monoclinic O2Zr, (Sc_Zr–Sc_Zr) defect complex, charge -1, spin 1/2, about C1 symmetry, nucleus: O with 3 Zr at 2.05 to 2.20 Å, 2.72 Å from the atom with the most spin
functional: r2SCAN on HSE06 geometries
remark: this charge is never the stable one; in a test radical the isotropic part was over 25% off the all-electron value
isotropic ¹⁷O HFCC: -13.0 MHz
¹⁷O anisotropic HFCC A_aniso (A∥ = A_iso + 2A_aniso): -10.5 MHz

amorphous In-Zn oxide (In:Zn = 1:5), O atom (bonded to 4 Zn; 2.96 Å from the defect) at an O vacancy holding two H (charge +2; as one H on metal and a hydroxyl; the missing O was bonded to 4 Zn; nearest metals Zn at 1.7 Å, Zn at 2.0 Å, Zn at 2.2 Å, Zn at 2.6 Å and In at 3.1 Å)
functional: r2SCAN
remark: not checked against measurements; a learned potential made the glass; includes a lasting rearrangement of the glass; without the cell's charged background, about 0.2 eV higher per unit of positive charge; with the core hole its sign may differ
ΔEB(O 1s, initial state) with respect to the pristine-film O average: 0.59 eV
ΔEB(O 1s, initial state) with respect to the same site in the defect-free cell: 0.27 eV

zircon (O4SiZr), (Vac_Zr–F_O) defect complex, charge 0, spin 1/2, about C1 symmetry, nucleus: Si with 4 O at 1.60 to 1.69 Å, 1.69 Å from the atom with the most spin
functional: HSE06
remark: this charge is never the stable one
site spin magnetisation (Voronoi-cell integration): -0.005 electrons
PAW-sphere s spin population of the atom: -0.004 electrons
PAW-sphere p spin population of the atom: -0.009 electrons
d-projected spin magnetization within the atom's PAW sphere: 0.002 electrons

amorphous In-Ga-Zn oxide (In:Ga:Zn = 10:1:1), O atom (bonded to 3 In and 1 Zn; 2.77 Å from the defect) at interstitial H (charge -1; as H on metal; nearest metals Zn at 1.8 Å, In at 1.9 Å, In at 2.9 Å, In at 3.3 Å and In at 3.4 Å)
functional: r2SCAN
remark: not checked against measurements; a learned potential made the glass; the structure isn't a minimum in HSE06; usually not the lowest form at this charge; without the cell's charged background, about 0.2 eV higher per unit of positive charge; with the core hole its sign may differ
ΔEB(O 1s, initial state) with respect to the pristine-film O average: 0.18 eV
ΔEB(O 1s, initial state) with respect to the same site in the defect-free cell: -0.26 eV